{"formula": "triclinic NaV4O8", "sg": "P-1, triclinic", "case": "element: Na", "xc": "r2SCAN+U", "mean Na–host binding energy [eV]": 2.86, "average potential vs. Na metal for complete Na removal [V]": 2.86, "Na-induced volumetric strain with respect to the empty framework [%]": 0.4, "energy above the convex hull of competing phases for the host emptied of all sodium [meV/atom]": 54, "max. strain at 100% Na removal [%]": 1.7}